Computed values

LaRu$_{2}$Ge$_{2}$ (I4/mmm); DFT-r2SCAN; compression modulus 124 GPa